Computed values

GGA-PBEsol run on Sr3Pt7Au2 in C2/m finished: density of electronic states g(E) within roughly 0.4 eV on either side of the Fermi level = 0.525 states/eV per atom
GGA-PBEsol run on Ba6O5F in C2/m, monoclinic, selenium-for-oxygen substitution (site 2 of 3), 1 in 15 finished: density of electronic states g(E) within roughly 0.4 eV on either side of the Fermi level = 0.189 states/eV per atom
PET-OMat-S+D3(BJ) (machine-learned potential) run on RhAsS in Pca21, orthorhombic, nickel-for-rhodium substitution, 1 in 8 finished: energy of substitution = 0.96 eV
SCAN run on magnesium tetraboride in Pnma, orthorhombic, palladium-for-magnesium substitution, 1 in 8 (remark: doubtful: it includes the strain energy of another functional's geometry) finished: energy of substitution = 1.98 eV